Q: What does DFT-HSE06 give for Sr on Hf's site next to Zr on Hf's site in monoclinic HfO2 (space group P21/c) (charge -1, spin 1/2, about C1 symmetry, nucleus: Sr with 7 O at 2.28 to 2.48 Å, part of the defect, 2.37 Å from the atom with the most spin) (remark: the isotropic part lacks core polarization)?
A: The strontium-87 hyperfine tensor eigenvalue closest to zero is -11.5 MHz, the ⁸⁷Sr principal hyperfine coupling constant of intermediate magnitude is -11.6 MHz and the ⁸⁷Sr principal hyperfine coupling constant of largest magnitude is -28.3 MHz.

Task: estimate the LAK on r2SCAN geometries result for an O atom (bonded to 1 In and 2 Ga; 2.37 Å from the defect) at an O vacancy (charge +2; the missing O was bonded to 1 In and 2 Ga; nearest metals Ga at 2.1 Å, Ga at 2.2 Å, In at 2.3 Å, Ga at 3.2 Å and In at 3.5 Å) in amorphous oxide of In and Ga in the atomic ratio 2:1 (remark: such values missed their lab check; a learned potential made the glass).
Answer: NQCC C_Q for ¹⁷O 5.57 MHz

Task: estimate the rev-vdW-DF2 result for the reaction Ta(NH3)Cp(CO)3* → TaCp(CO)3* + NH3* on N-terminated ε-TaN(10-11) (remark: this method missed its lab check).
Answer: activation barrier relative to the adsorbed reactant 0.39 eV

Q: What does r2SCAN+rVV10 give for the etch step (*Si)(*SiH)SiI2 + I2(g) → (*Si)SiI3 + *SiHI (I2 breaking the Si-Si chain bond; once the site has reacted with 1 HI) on H-terminated Si(110) (one H per surface Si atom) (1.25 nm² surface cell) (remark: its k-points omit Γ, so the gap may be too wide)?
A: The slab valence band maximum (VBM) including surface states, relative to vacuum, before reaction is -5.56 eV and the lowest unoccupied level of the slab relative to the vacuum level before reaction is -3.80 eV.

Q: What does r2SCAN-D4//ωB97X-D3(BJ) give for the gas-phase dissociative electron attachment e⁻ + CoH(iPr-amd) → CoH + iPr-amd⁻ (iPr-amd: N,N'-diisopropylacetamidinato) (remark: not checked against measurements)?
A: The 0 K thermochemical limit for the reaction is 1.67 eV.

Q: What does r2SCAN+rVV10 give for α-In$_2$Se$_3$-type AlGaSeTe$_2$ monolayer, atomic planes Te/Al/Se/Ga/Te from bottom to top (polar form = fourfold metal below, reversed form = fourfold metal above, evaluated at the polar form's lattice) (remark: not checked against measurements; the gap closes away from the polar form, so it's sensitive to the k-mesh; the polar form is unstable)?
A: The energy relative to the polar form is -309.50 meV per 5-atom cell.

Q: What does DFT-r2SCAN give for an In atom (bonded to 5 O at 2.08 to 2.28 Å) in In-Ga-Zn oxide (amorphous, 1:1:4 metal atomic ratio) (defect-free, melt-quenched sample 6) (remark: such values missed their lab check, which had only other elements; a learned potential made the glass)?
A: The QCC C_Q for In-115 is 179 MHz and the quadrupole asymmetry parameter η is 0.81.

Task: estimate the PBEsol on HSE06 geometries result for the O$_{\mathrm{i}}$–Hf$_{\mathrm{La}}$ pair in hexagonal lanthanum oxide (charge +2, spin 1/2, about C1 symmetry, nucleus: La with 8 O at 2.34 to 3.14 Å, 4.88 Å from the atom with the most spin) (remark: the isotropic part lacks core polarization).
Answer: A$_{iso}$(¹³⁹La) 7.64 MHz and anisotropic HF constant b of ¹³⁹La (defined by A∥ = a + 2b) 8.22 MHz

Q: What does DFT-r2SCAN give for Mo-doped Zn$_2$SnO$_4$ (P$_{4122}$), 6.25% Mo_Zn, 1.5×10²¹ cm⁻³ (ordered neutral dopants, site CN = 6 (O neighbors), undoped-host lattice (r2SCAN), w/o SOC) (remark: the same calculation in HSE06 missed its lab check)?
A: The computed E$_g$(doped) − E$_g$(undoped), taken between host-like band edges is 0.091 eV.

Q: What does r2SCAN ΔSCF on r2SCAN+rVV10 geometries give for a C atom (bonded to 3 H and C; one of 8 alike) of intact adsorbed Ti(OiPr)4 on bare, unpassivated (100) MgO (at a coverage of 0.57/nm²) (remark: its lab check passed, but had no case like this)?
A: The C 1s core-level binding energy (CLBE, from the surface's pre-adsorption vacuum level, aligned to one measured peak) is 289.43 eV.

Task: estimate the HISS result for near-interfacial V_O defect with one N atom added, a-Al$_2$O$_3$ on a-InGaZnO$_4$ (distance from interface 2 into the amorphous InGaZnO$_4$: 1.6 Å) (remark: one site in one model; includes a wider rearrangement of the stack; a lower structure may be missing; an unsure charge correction; not checked against measurements).
Answer: passivation reaction energy referenced to N$_2$ molecules, with the Fermi level at mid-gap of amorphous InGaZnO$_4$ (negative = exothermic) -0.32 eV and reaction energy of passivation by NH$_3$ with release of 3/2 H$_2$, Fermi level at midgap of amorphous InGaZnO$_4$ (negative = exothermic) 0.91 eV

Task: estimate the DFT-HSE06 result for a Si monovacancy near the interface between Si$_3$N$_4$ and Si(111) (depth 1.7 Å in Si (interface 1), site coordinated by 4 Si) (remark: one site in one model; one charge is only metastable; the defect moves or rebonds away from this site; this method missed its lab check).
Answer: energy of the +2/0 charge transition level above the valence-band maximum of silicon -0.24 eV, CTL (+2/0) depth below the Si CBM 1.37 eV, thermodynamic charge-state transition energy (+2/0) measured from the valence band top of amorphous Si$_3$N$_4$ 1.24 eV, depth of the (+2/0) defect level below the conduction band edge of amorphous Si$_3$N$_4$ 3.20 eV, energy of the +1/0 charge transition level above the valence-band maximum of silicon -0.61 eV and CTL (+1/0) depth below the Si CBM 1.73 eV

Q: What does r2SCAN on r2SCAN+rVV10 geometries give for 2H-MoSe2 (P63/mmc) with Sb on 2.08% of the Se sites (6.7×10²⁰ cm⁻³) (bulk layered crystal, periodic array of neutral dopants, at the undoped r2SCAN+rVV10 lattice, no spin-orbit coupling) (remark: not checked against measurements)?
A: The Bloch spectral weight of the unfolded band at the Fermi level E$_F$ is 70 %, the proportion of the band's wavefunction weight on Sb sites at E = E$_F$ is 7.5 % and the Fermi-surface band character from the original atom on the dopant site, before substitution is 0.5 %.

Task: estimate the transition-state theory on r2SCAN+rVV10 result for the etch step XeF2(g) → F (on 1 Zn) + XeF (on 1 S) (XeF2 breaking its Xe-F bond) on bare zinc-blende ZnS(110) (1.22 nm² surface cell) (remark: not checked against measurements).
Answer: common logarithm of the reaction frequency per free site in s⁻¹ at 250 °C, gas supplied at 1 Torr 3.5, common logarithm of the reaction frequency per free site in s⁻¹ at 600 °C, gas supplied at 1 Torr 3.1, log10 of the rate constant (s⁻¹) from the adsorbed state at 25 °C 4.5, log10 of the rate constant (s⁻¹) from the adsorbed state at 250 °C 7.9 and log10 of the rate constant (s⁻¹) from the adsorbed state at 600 °C 9.7

Task: estimate the DFT-HSE06 result for the In$_{\mathrm{Ga}}$–Be$_{\mathrm{Ga}}$ pair in gallium nitride (GaN) (charge 0, spin 1/2, about C1 symmetry, nucleus: Ga with 4 N at 1.93 to 1.95 Å, 1.94 Å from the atom with the most spin) (remark: the isotropic part lacks core polarization).
Answer: ⁶⁹Ga principal hyperfine coupling constant (smallest in magnitude) -95.6 MHz, middle principal value of A(⁶⁹Ga) by magnitude -95.9 MHz and largest-magnitude principal value of the ⁶⁹Ga hyperfine tensor -97.6 MHz

Q: What does transition-state theory on RPBE with r2SCAN+rVV10's prefactor give for a single H adatom on Rh(100) (remark: the same calculation in r2SCAN+rVV10 missed its lab check on barriers; only a scale, as the barrier is under 3 kT)?
A: The per-path rate constant for hopping in the lowest-barrier direction at 25 °C is 5.7e+12 s⁻¹, the per-path rate constant for hopping in the lowest-barrier direction at 100 °C is 6.5e+12 s⁻¹, the per-path rate constant for hopping in the lowest-barrier direction at 250 °C is 7.8e+12 s⁻¹ and the per-path rate constant for hopping in the lowest-barrier direction at 400 °C is 9e+12 s⁻¹.

Q: What does ωB97X-D3(BJ) give for the gas-phase insertion Co(tmeda)Cl2 + SiF2 → Co(SiClF2)(tmeda)Cl (tmeda: tetramethylethylenediamine)?
A: The Co–Cl bond distance (reacting bond, first reactant) is 2.21 Å, the BO_Mayer(Co–Cl) of the reacting bond in reactant 1 is 0.85 and the net charge on the Co atom in reactant 1 by Hirshfeld partitioning is 0.26 e.

Task: estimate the ωB97M-V without VV10//ωB97X-D3(BJ) result for gaseous GaMe2(hmds) (name: (bis(trimethylsilyl)amido)dimethylgallium).
Answer: magnitude of the dipole moment 0.64 D

Q: What does RPBE on rescaled r2SCAN geometries give for a free-standing (001) nanofilm (thickness 3.14 nm) of orthorhombic iridium monosilicide (IrSi) (space group Pnma, no. 62) (40-atomic-layer slab, both surfaces Si-terminated, unrelaxed spacing of 0.89 Å to the subsurface Ir layer, T = 300 K, transport along [010]) (remark: not checked against measurements)?
A: The ballistic conductance divided by width (G$_b$/W) is 26.1 G₀/nm, the conductance per unit cross-section in the ballistic limit is 0.638 ×10¹⁵ S/m², the ballistic conductance per unit area relative to bulk is 0.944 and the conductivity relative to bulk at the same constant relaxation time is 0.823.

Q: What does r2SCAN ΔSCF give for an O atom (neighbours Ga at 1.88 Å (which has 5 O), Ga at 1.93 Å (4 O), Ga at 1.94 Å (4 O); 2.35 Å from the defect) at interstitial H (charge -1; as H on metal; nearest metals Ga at 1.7 Å, Ga at 1.9 Å, Ga at 2.7 Å, Ga at 3.3 Å and Ga at 3.4 Å) in amorphous oxide of Ga and Zn in the atomic ratio 5:1 (remark: not checked against measurements; a learned potential made the glass; usually not the lowest form at this charge; without the cell's charged background, about 0.2 eV higher per unit of positive charge)?
A: The O 1s core-level binding energy shift relative to the O average in the defect-free film is -0.36 eV.

Q: What does ωB97X-D3(BJ) give for the gas-phase adduct of TaFI$_4$ with HF preceding protonolysis to TaF$_2$I$_3$ and HI (singlet state)?
A: The entropy with respect to the infinitely separated reactants (298 K, 1 bar) is -120.7 J/(mol K) and the Hirshfeld group charge Q of the atoms originating from the first reactant is -0.10 e.

Q: What does optB88-vdW on rev-vdW-DF2 geometries give for an ordered monolayer of the amine C12H27N (R-NH2 → RNH2*, R = dodecyl) on bare tetragonal SrTiO3(001), TiO2-ended (4.95 molecules per square nanometre, with 3 in the computational cell) (remark: this kind of calculation missed its lab check; such changes were mostly too negative)?
A: The vacuum level shift ΔE$_{vac}$ on coating, excluding band bending is -2.90 eV.

Task: estimate the PBE0-D3(BJ)//ωB97X-D3(BJ) result for the gas-phase dissociative ionization e⁻ + GeMe3(NiPr2) → GeMe2(NiPr2) + CH3⁺ + 2 e⁻ (remark: not checked against measurements).
Answer: 0 K thermochemical limit for the reaction 13.15 eV

Task: estimate the PBE0-D3(BJ)//ωB97X-D3(BJ) result for the product complex of the vapor-phase ligand redistribution TaH$_2$F$_3$ + AlH$_3$ → TaH$_3$F$_2$ + AlH$_2$F (singlet state) (remark: not checked against measurements).
Answer: enthalpy minus the summed enthalpies of the isolated reactants, all at 298 K -153.5 kJ mol⁻¹

Q: What does LAK + Landauer transport give for the Mg-decorated Σ5(001) twist GB in fcc-Ir (substitutional at Ir site, 2.71 solute atoms/nm²) (remark: the same calculation in r2SCAN missed its lab check on pure metals' clean boundaries; may not be converged)?
A: The increase in resistance-area product over the clean boundary is 0.251 fΩ m², the area-specific resistance is 0.875 fΩ m², the mean electron reflection probability is 63.5 % and the Landauer conductance per unit area is 0.7264 ×10¹⁵ S/m².

Task: estimate the LAK with a full core hole on r2SCAN geometries result for an O atom (of a hydroxyl; neighbours Ga at 1.89 Å (which has 4 O), In at 2.17 Å (5 O); H at 0.977 Å; 0.98 Å from the defect) at interstitial H (charge +1; as a hydroxyl; nearest metals Ga at 2.5 Å, Ga at 2.7 Å, In at 2.8 Å, Ga at 3.3 Å and Ga at 3.9 Å) in amorphous InGaZnO4 of low density (4.75 g/cm³) (remark: such values missed their lab check; a learned potential made the glass; includes a lasting rearrangement of the glass).
Answer: defect-induced shift of the same atom's O K-edge onset 1.35 eV and ΔE$_{centroid}$ (O K-edge XAS, relative to the same atom without the defect) 0.97 eV

Q: What does DFT-r2SCAN give for Ga replacing Al near the interface between an Al$_2$O$_3$ overlayer and GaN(0001) (4.9 Å into amorphous Al$_2$O$_3$ from interface 2 (N face, (000$\bar{1}$), of GaN), site bonded to 5 O) (remark: one site in one model; one charge is only metastable; includes a wider rearrangement of the stack; the same calculation in HSE06 missed its lab check)?
A: The (0/-1) charge transition level above the VBM of GaN is 4.51 eV.

Task: estimate the PW6B95-D3(BJ)//ωB97X-D3(BJ) result for the gas-phase protonolysis Al(CH$_3$CH(CH$_3$)O)(CH$_3$)$_2$ + CH$_3$SH → Al(CH$_3$S)(CH$_3$)$_2$ + CH$_3$CH(CH$_3$)OH.
Answer: reaction enthalpy ΔH$_r$ (298 K) 31.6 kJ mol⁻¹

Q: What does HSE06 + one-dimensional multiphonon theory give for interstitial C in monoclinic ZrO2 (space group P21/c) (net spin 1 μB at charge -3 and 0 μB at charge -4, in a metastable form at charge -3) (remark: one charge is never the lowest (negative U); the same atoms are lower as another defect; the repulsion is overstated; depends on where the coupling is taken; such values missed their lab check badly, and real capture can be far faster)?
A: The electron capture cross-section σ$_n$ at 300 K via direct multiphonon emission, defect charge q = -3 before capture is 2.2e-20 cm², the electron capture cross-section σ$_n$ at 150 K via direct multiphonon emission, defect charge q = -3 before capture is 4.5e-22 cm², the electron capture cross-section σ$_n$ at 450 K via direct multiphonon emission, defect charge q = -3 before capture is 1.7e-19 cm², the electron capture coefficient C$_n$ at 300 K by direct multiphonon capture, initial charge state -3 is 1.5e-13 cm³/s and the local Arrhenius activation energy of the electron-capture cross-section σ$_n$ at about 300 K, trap charge -3 before capture is 0.13 eV.

Task: estimate the DFT-HSE06 result for W on Hf's site in HfZrO4 (space group Pc) (polar orthorhombic phase, Hf and Zr in alternate (001) planes, charge +1, spin 1/2, about C1 symmetry, nucleus: Zr with 7 O at 2.03 to 2.28 Å, 3.49 Å from the atom with the most spin) (remark: hardly checked against measurements for such a metal; the isotropic part lacks core polarization).
Answer: b(⁹¹Zr) (axial hf coupling, A∥ = a + 2b) -0.37 MHz

Task: estimate the HSE06 ΔSCF on r2SCAN+rVV10 geometries result for a C atom (in CHO2; bonded to H and 2 O) of reacted HCOOH (split into CHO2 (on Ga) and H (on O)) on OH-covered β-Ga$_2$O$_3$(010) (terminal hydroxyl density 5.8 nm⁻², bridging hydroxyl density 5.8 nm⁻²) (at a coverage of 0.73/nm²) (remark: not checked against measurements; other products may be lower; less sure, as electrons probably drifted into a level that the hole pulls down).
Answer: C 1s binding energy shift vs. gaseous HCOOH (reference C bonded to H and 2 O) -1.88 eV

Q: What does PBEsol on r2SCAN geometries give for vacancy-mediated silver diffusion in tetragonal TiTaN$_2$ (space group I4$_1$/amd, no. 141) (ordered-alloy cell, substitutional defect at N as a complex with a N monovacancy) (remark: not checked against measurements; activation energies built on it missed their lab check)?
A: The E$_m$ along [010] is 2.90 eV, the E$_m$ (3D), upper bound is 3.05 eV and the peak energy of the highest impurity–vacancy exchange step, measured from the most strongly bound impurity–vacancy pair is 1.92 eV.